Calculated properties

Compound, Space group, Functional, Energy of formation [eV/atom]
quaternary Heusler TiFeCoAl, -, DFT-PBE, -0.58
monoclinic KTl5S3, "C2/m, monoclinic", r2SCAN+rVV10, -0.55
Cs6NaBiTe, P-6, DFT-PBE, -0.48
orthorhombic RbAuTe, "Pmma, orthorhombic", r2SCAN+rVV10, -0.74
orthorhombic Na3Ga2Bi3, "Cmcm, orthorhombic", r2SCAN+rVV10, -0.25
monoclinic La2CrVO6, "P21/c, monoclinic", DFT-HSE06, -3.15
orthorhombic Cs2Co2O5, "Cmcm, orthorhombic", r2SCAN+U, -1.21
CsSrTeCl, P4/nmm, r2SCAN+rVV10, -2.14